{"formula": "amorphous InGaZnO4 of low density (4.75 g/cm³)", "case": "O atom (neighbours Ga at 1.85 Å (which has 4 O), In at 2.09 Å (4 O), Zn at 2.10 Å (4 O), In at 2.28 Å (6 O); 3.11 Å from the defect) at an O vacancy holding one H (charge 0; as H on metal; the missing O was bonded to 3 In; nearest metals In at 1.8 Å, In at 2.0 Å, In at 2.2 Å, Zn at 3.1 Å and Zn at 3.3 Å)", "xc": "HSE06 on r2SCAN geometries", "remark": "a learned potential made the glass; it may ionize in a larger cell; this form is never the stable one in HSE06", "site-projected s spin magnetisation (PAW sphere) [electrons]": 0.007, "l = 1 projected spin population in the atom's PAW augmentation sphere [electrons]": 0.045}